First-principles data

formula, symmetry, theory, remark, bulk modulus [GPa]
LiTeF6, "Fm-3m, #225", DFT (PBEsol), -, 29
V4AuAlC2, "P-6m2, #187", DFT (PBEsol), -, 201
In4Al2N5As, "P3m1, #156", PET-MAD-S 1.6 (machine-learned potential), -, 129
Na3ClF2, "P-3m1, #164", DFT (PBEsol), -, 38
ordered ZnS0.4Te0.6, "Imm2, #44", Stillinger-Weber (force field), -, 82
FrScS2, "P6_3/mmc, #194", DFT (PBEsol), -, 51
Na2HgSiSSe3, Cm, PET-OMAD-S (machine-learned potential), -, 28
MgCdPt2In2, "P-4m2, #115", HSE06 hybrid DFT, -, 92
HfV2TaC4, "Pmm2, #25", DFT (PBEsol), -, 299
CaLaPt4, "Immm, #71", DFT (PBEsol), -, 108
K2AcLaTe4, "P2/m, #10", MACE-MPA-0 (machine-learned potential), -, 26
Co2Al2Si, "P-3m1, #164", HSE06 hybrid DFT, -, 180
Cu2GeS3, "Cmc2_1, #36", DFT (PBEsol), -, 86
Cd2Si2PAs3, "C2, #5", DFT (PBEsol), -, 71
Sr2AlNbO6, "P4/mmm, #123", DFT (PBEsol), -, 177
AlFeB2O6, "R-3, #148", DFT (PBEsol), not the ground state, 200
MnCoNiTl, "F-43m, #216", HSE06 hybrid DFT, -, 95
Cd5Cu, "P-3m1, #164", PET-MAD-S 1.6 (machine-learned potential), -, 52
BaPtTe, "I4_1md, #109", HSE06 hybrid DFT, -, 65
Mo6PtAg, "Pm-3, #200", DFT (PBEsol), -, 267
SnZr3SSe7, "P3m1, #156", rVV10, -, 35
NaBC, "P-6m2, #187", DFT (PBEsol), -, 140
Ga4Al2As3P3, P3m1, PET-OMAD-S (machine-learned potential), -, 71
Y4AgAu3Te2, "Imm2, #44", r2SCAN meta-GGA, -, 69